Crystal & Space group & Theory & Remark & Result \\
\hline
Bi$_{2}$CaS$_{4}$ & R-3m & rev-vdW-DF2 & - & K$_{0}$ 38 GPa \\
ordered BaPdSe$_{0.5}$S$_{1.5}$ & P-1 & optB88-vdW & - & calculated electronic band gap 0.37 eV \\
InRu$_{4}$Zr$_{5}$ & P4/mmm & mBEEF & doubtful & density of states within about 0.2 eV of the Fermi energy 0.331 states/eV per atom \\
KCs$_{2}$HTe$_{2}$O$_{8}$ & C2/m & MACE-MPA-0 (machine-learned potential) & - & formation energy -1.43 eV per atom \\
TaNbW2Co8 & P3m1 & BEEF-vdW & - & formation energy -0.04 eV per atom \\
C18H22P2O4 & P-1 & r²SCAN+D3(BJ) & - & V/N 9.7 Å3/atom \\
V2Au2Al3Ga & Fmmm & r²SCAN & - & calculated electronic band gap 0.00 eV \\
ZrCo$_{2}$Si$_{2}$ & I4/mmm & HSE06 & - & formation energy -0.68 eV per atom \\